Computed values

Ba<sub>2</sub>PdAu in P2<sub>1</sub>/m
functional: DFT (r2SCAN)
magnetic moment per atom: 0.00 μ_B/atom

marcasite-type RuAs<sub>2</sub> in Pnnm
functional: r2SCAN+rVV10
magnetic moment per atom: 0.00 μ_B/atom

DyIrSi<sub>3</sub> in I4mm
functional: DFT (r2SCAN)
remark: 4f moments left out
magnetic moment per atom: 0.00 μ_B/atom

Hf2Ga2C in P-3m1
functional: DFT (r2SCAN)
magnetic moment per atom: 0.00 μ_B/atom

BiHgZnO<sub>3</sub> in P2/m
functional: r2SCAN+rVV10
magnetic moment per atom: 0.00 μ_B/atom

anatase TiO<sub>2</sub> in I4<sub>1</sub>/amd
functional: DFT (r2SCAN)
magnetic moment per atom: 0.00 μ_B/atom

CuZnTe<sub>2</sub> in I-42d
functional: DFT-PBE
magnetic moment per atom: 0.00 μ_B/atom

Dy<sub>5</sub>Pd<sub>2</sub>Cd in I4/mcm
functional: DFT (r2SCAN)
remark: 4f moments left out; the magnetic order is undecided
magnetic moment per atom: 0.07 μ_B/atom

C15 TaV<sub>2</sub>
functional: DFT (r2SCAN)
magnetic moment per atom: 0.00 μ_B/atom

Al<sub>2</sub>SeS<sub>2</sub> in I4<sub>1</sub>md
functional: r2SCAN+rVV10
magnetic moment per atom: 0.00 μ_B/atom

YZr<sub>2</sub>AlN in Cmcm
functional: DFT (r2SCAN)
magnetic moment per atom: 0.00 μ_B/atom

HgICl in Pmmn
functional: rev-vdW-DF2
magnetic moment per atom: 0.00 μ_B/atom